1. polar orthorhombic (Pca21) Hf0.5Zr0.5O2 with Y on 9.38% of the cation sites and V on 9.38% of the cation sites, zero stress, single Hf13Zr13Y3V3O64 SQS, single domain, axis 1 ∥ long axis, axis 3 ∥ P (fluorite reference): LDA (remark: not checked against measurements) elastic constant C11 318 GPa, elastic constant C22 360 GPa, elastic constant C33 364 GPa, elastic constant C23 134 GPa, elastic constant C13 110 GPa, elastic constant C12 126 GPa
2. polar orthorhombic (space group No. 29) Hf0.5Zr0.5O2 co-substituted with Al (6.25% of cation sites) and Ti (3.12% of cation sites) plus compensating O-site vacancies (1.56% of O sites), zero stress, single Zr15Hf14Al2TiO63 SQS, single domain, axis 1 ∥ long axis, axis 3 ∥ P (fluorite reference): HSE (remark: not checked against measurements) elastic constant C11 273 GPa, elastic constant C22 394 GPa, elastic constant C33 397 GPa, elastic constant C23 132 GPa, elastic constant C13 78 GPa, elastic constant C12 113 GPa